Computed values

double perovskite Dy₂NiMnO₆
functional: r²SCAN+U
V/N: 10.8 Å³/atom

Pt₂AuGe₄ [C2/m]
functional: DFT-r2SCAN
plasma frequency ωp: 5.28 eV
Fermi velocity vF (rms): 8.18 ×10⁵ m/s
product of electrical resistivity ρ and carrier mean free path λ: 15.2 ×10⁻¹⁶ Ω m²
smallest intraband plasma frequency: 3.67 eV
maximum plasma frequency: 6.07 eV
product of resistivity and electron mean free path along the most favourable axis: 11.8 ×10⁻¹⁶ Ω m²

Sc₆AuGa₅ [Cmmm]
functional: DFT-r2SCAN
N(EF): 0.58 per eV per atom

FeRh₁₄Zn [Amm2]
functional: DFT-r2SCAN
E_f: -0.04 eV/atom

Ti₃VGa₂ [Cmmm]
functional: DFT-r2SCAN
Vzz(V): -1.07 ×10²¹ V/m²
V-site field-gradient asymmetry parameter: 0.78
magnitude of the V quadrupole coupling constant: 1.35 MHz
position of the highest-frequency peak in the vanadium NQR spectrum: 0.270 MHz
Vzz(Ga): 1.64 ×10²¹ V/m²
Ga-site field-gradient asymmetry parameter: 0.01

Pd₄Al [P2₁3]
functional: DFT-r2SCAN
V/N: 14.7 Å³/atom

TaMo4Si3 [I4/mcm]
functional: DFT-r2SCAN
colour parameter L*: 79
CIE 1976 a* coordinate: -1
b* coordinate in CIELAB colour space: 5
CIE 1976 a,b chroma: 6

Y₂IrCu₂ [C2/m]
functional: DFT-r2SCAN
nearest-neighbour spacing d(Cu–Cu): 2.48 Å
shortest Ir–Cu bond length: 2.53 Å
shortest Y–Ir bond length: 2.89 Å

V₂MoB₆ [P6/mmm]
functional: DFT-r2SCAN
mean Bader atomic volume of vanadium: 8.1 Å^3
mean Bader atomic volume of molybdenum: 11.3 Å^3
mean Bader atomic volume of boron: 7.6 Å^3

sodium cyanide phase III
functional: DFT-r2SCAN
E_f: -0.29 eV/atom
experiment: NaCN (Fm-3m): formation enthalpy -87.5 kJ/mol (298 K)

Ta₃C [R-3m]
functional: DFT-r2SCAN
mean Bader atomic volume of tantalum: 16.5 Å^3
mean Bader atomic volume of carbon: 10.8 Å^3

LaNiGeSi₂ [I4mm]
functional: DFT-r2SCAN
E_f: -0.64 eV/atom

tetragonal spinel zinc manganite
functional: r²SCAN+U
net spin moment: 0.00 μB/atom

hafnium disulfide [P6₃/mmc]
functional: r²SCAN + SOC
Eg (r2SCAN+SOC): 1.35 eV
experiment: HfS2 (P-3m1): band gap 1.96 eV (n-type)

Sm2Ir3Ge5 [Ibam]
functional: DFT-r2SCAN
Ge 4p PDOS per atom integrated over occupied states: 2.7
Ge 4p-band center vs. EF (occupied states): -3.95 eV

Cr₂Ni₉Rh [P4/mmm]
functional: DFT-r2SCAN
net spin moment: 1.05 μB/atom

Ca₂CoF₇ [Pnma]
functional: r²SCAN+U
E_f: -3.40 eV/atom

BaMgZn₂ [Pnma]
functional: DFT-r2SCAN
theoretical band-gap energy: 0.00 eV

YAg₂SnSe₄ [P2/m]
functional: DFT-r2SCAN
theoretical band-gap energy: 0.00 eV

Pt₇Ga [Fm-3m]
functional: DFT-r2SCAN
modulus of elasticity in shear: 57.8 GPa
Young's modulus: 161 GPa
transverse contraction ratio: 0.39
theoretical density: 19.7 g/cm^3
bulk modulus: 255 GPa
AU: 0.12

BiAl(PO4)2 [C2/m]
functional: DFT-r2SCAN
E_f: -2.45 eV/atom

Ag₃Cl₃F [Cmcm]
functional: r²SCAN+rVV10
net spin moment: 0.05 μB/atom

Rb₂Rh(IO₃)₆ [R-3]
functional: DFT-r2SCAN
net spin moment: 0.00 μB/atom

Rb2Ho2PaSe6 [C2/m]
functional: r²SCAN+rVV10 shifted to the HSE06 gap
remark: 4f levels left out
theoretical excess of the optical onset over the energy gap: 0.03 eV
direct-transition absorption onset at α = 10 × 10⁴ cm⁻¹: 4.34 eV
589 nm absorption coefficient due to k-conserving transitions: 0.00 per μm
ideal PCE at 0.5 μm absorber thickness (direct transitions only): 13.8 %